DFT results

Q: What does rev-vdW-DF2//r2SCAN+rVV10 give for Mo(CO)6 adsorbed on a full inhibitor layer of thiophene (bound by thiophene → C4H4S*; 2.7 per nm²), less one molecule per cell, on clean (110) surface of tungsten (1.48 nm² surface unit cell) (remark: not checked against measurements)?
A: The molecular adsorption energy (negative if bound) is -0.46 eV.

Q: What does optB88-vdW//r2SCAN+rVV10 give for HfI4 adsorbed on methylated amorphous SiO2 (a model of SiOCH), with 2.8 Si-CH3 and 1.4 OH per nm² (1.45 nm² cell) (remark: not checked against measurements; one patch of a glass that a learned potential made; the slab may have a lower form)?
A: The molecular adsorption energy (negative if bound) is -1.01 eV.

Task: estimate the r2SCAN+rVV10 result for MoCl5 adsorbed on a full inhibitor layer of ethanol (bound by EtOH + OH* → C2H5O* + H2O; 5.4 per nm²), less one molecule per cell, on a-Al<sub>2</sub>O<sub>3</sub> (7.2 OH/nm²) (1.11 nm² surface unit cell) (remark: not checked against measurements; one patch of a glass that a learned potential made; the slab has a lower form).
Answer: molecular adsorption energy (negative if bound) -0.94 eV

Q: What does rev-vdW-DF2//r2SCAN+rVV10 give for tetrakis(dimethylamido)molybdenum adsorbed on a full inhibitor layer of aniline (bound by aniline → C6H6N* + ½ H2; 4.5 per nm²) on bare TiN(100) surface (1.78 nm² surface unit cell) (remark: not checked against measurements; its electronic state is in doubt)?
A: The molecular adsorption energy (negative if bound) is -0.62 eV.

Task: estimate the optB88-vdW//r2SCAN+rVV10 result for tricarbonyl(trimethylenemethane)ruthenium adsorbed on a full inhibitor layer of benzotriazole (bound by benzotriazole → C6H5N3*; 1.9 per nm²), less one molecule per cell, on clean (0001) surface of ruthenium (1.57 nm² surface unit cell) (remark: not checked against measurements).
Answer: molecular adsorption energy (negative if bound) -2.83 eV

Task: estimate the ωB97M-V//r2SCAN+rVV10 result for bis(ethylcyclopentadienyl)ruthenium adsorbed on a full inhibitor layer of benzoic acid (bound by PhCOOH + NH2* → C7H5O2* + NH3; 4.3 per nm²), less one molecule per cell, on amorphous Si<sub>3</sub>N<sub>4</sub> with 4.3×10¹⁴ cm⁻² NH<sub>2</sub> and 4.3×10¹⁴ cm⁻² NH (1.16 nm² surface unit cell) (remark: not checked against measurements; one patch of a glass that a learned potential made; the slab has a lower form).
Answer: molecular adsorption energy (negative if bound) -1.00 eV

Task: estimate the rev-vdW-DF2//r2SCAN+rVV10 result for methoxo(methyl)bis(methylcyclopentadienyl)hafnium adsorbed on a full inhibitor layer of butanethiol (bound by BuSH → C4H9S* + ½ H2; 6.1 per nm²) on clean (111) surface of copper (1.48 nm² surface unit cell) (remark: not checked against measurements).
Answer: molecular adsorption energy (negative if bound) -0.50 eV

Q: What does optB88-vdW//r2SCAN+rVV10 give for tetrakis(tert-butoxo)hafnium adsorbed on a full inhibitor layer of aniline (bound by aniline + OH* → C6H6N* + H2O; 4.2 per nm²) on a-HfO<sub>2</sub> (6.7 OH/nm²) (1.19 nm² surface unit cell) (remark: not checked against measurements; crowded by its periodic images; one patch of a glass that a learned potential made)?
A: The molecular adsorption energy (negative if bound) is -1.42 eV.

Task: estimate the r2SCAN+rVV10 result for Ge2H6 adsorbed on unpassivated, adsorbate-free p(2x2) Si(100) with asymmetric surface dimers (1.18 nm² surface unit cell).
Answer: molecular adsorption energy (negative if bound) -0.71 eV

Q: What does rev-vdW-DF2//r2SCAN+rVV10 give for MoO2Cl2 adsorbed on a full inhibitor layer of butyl(dimethylamino)dimethylsilane (bound by SiMe2(nBu)(NMe2) → SiC8H20N* + ½ H2; 2.0 per nm²), less one molecule per cell, on clean (110) surface of molybdenum (1.54 nm² surface unit cell) (remark: not checked against measurements)?
A: The molecular adsorption energy (negative if bound) is -4.57 eV.